{"formula": "As2S2Se", "sg": "R-3m", "xc": "HSE06+D3", "computed VBM–CBM gap [eV]": 1.3, "experiment": "As2S2Se (amorphous): optical gap 2.1 eV"}